| crystal | symmetry | functional | remark | calculated band gap [eV] |
|---|---|---|---|---|
| strontium zirconium nitride SrZrN2 | R-3m | r2SCAN | - | 0.6 |
| FeV2O6 | C2/c | r2SCAN+U | - | 1.3 |
| SrPrMgRuO6 | Pc | HSE06 | 4f levels left out | 2.5 |
| calcium thorium nitride CaTh3N4 | Pm-3m | r2SCAN+rVV10 | - | 0.0 |
| hafnium carbodiimide | Pbcn | HSE06 | - | 4.1 |
| D022-MgAl3 | I4/mmm | r2SCAN | - | 0.0 |
| Cu3TaTe2Se2 | Cmm2 | HSE06 with spin-orbit coupling | - | 1.7 |
| Ra6Sr7H26 | C2/m | HSE06 | - | 2.8 |
| scheelite-type CaZnF4 | - | HSE06 | - | 7.8 |
| barium copper antimonide BaCuSb | P63/mmc | HSE06 | without spin-orbit coupling | 0.2 |
| antifluorite Rb2O | Fm-3m | HSE06 | - | 2.7 |
| Na2Mg3F8 | R-3m | r2SCAN | - | 7.7 |